{"compound": "Ga2PBi (110) surface", "space_group": "I-42d", "system": "8.3 Å film", "method": "HSE06", "remark": "doubtful: it includes the strain energy of another functional's geometry", "surface energy [J/m²]": 0.52}
{"compound": "WC-type ZrTe", "system": "substitutional Cd on the Zr site (Cd_Zr), 1 in 18", "method": "r²SCAN", "mean density of states in a window of roughly ±0.4 eV centred on E_F [states/eV per atom]": 0.334}